formula & symmetry & system & measured & theory & remark & result \\
\hline
SeO2 & P1 & - & - & optB88-vdW & - & shear modulus (Hill average) 10.68 GPa; Young's modulus (Hill average) 28.12 GPa; Poisson's ratio (Hill average) 0.317 \\
C6Cl4Te6Ru2 & C2/m & at 2 GPa & - & TASK & - & hole mass (harmonic mean over directions) 1.074 m_e \\
Sb2InSn & P4/mmm & -3% (001) biaxial strain & - & hybrid DFT (HSE06) & - & volume 26.8 Å³/atom \\
Mg3La2LuN3O3 & C2/m & - & - & AM05 & doubtful & hole mass (harmonic mean over directions) 0.920 m_e \\
Al4Se4TeS & Pmm2 & +3% (100) biaxial strain & - & DFT-PBEsol & - & electron effective mass 0.24 m_e \\
Ga4BP5 & R3m & under 3 GPa pressure & - & DFT-PBEsol & - & electron effective mass 0.25 m_e \\
lanthanum bismuthide (LaBi) & P4/mmm & - & - & DFT (r2SCAN) & - & volume 32.4 Å³/atom \\
Li & Fm-3m & - & Li (bcc, Im-3m): Young's modulus 11.47 GPa (83 K), Poisson's ratio 0.36; Li (β (bcc, A2), Im-3m): shear modulus 4.2 GPa & WC & - & density of states within about 0.2 eV of the Fermi level 0.499 states/eV per atom; mean Fermi velocity 7.996 10⁵ m/s; shear modulus (Hill average) 5.55 GPa; Young's modulus (Hill average) 14.63 GPa; energy relative to the bcc structure -2.90 meV/atom; Poisson's ratio (Hill average) 0.318 \\
Sr2CoB2O6 & C2/m & - & - & OFR2 & - & largest spin moment on one atom 2.643 μB \\
ZrCuGe2 & P4/nmm & - & - & DFT-PBEsol & - & formation energy -0.57 eV/atom \\
C3Si7 & Cm & +2.4% biaxial (001) strain at constant perpendicular cell length & - & DFT-PBEsol & - & density of states within about 0.2 eV of the Fermi level 0.117 states/eV per atom; energy relative to the unstrained cell 14.69 meV/atom; mean in-plane stress, positive in tension 7.084 GPa \\
Rh7Pt & Fmm2 & - & - & PET-OMat-S (machine-learned potential) & without LO-TO splitting & highest zone-center phonon 235 cm-1 \\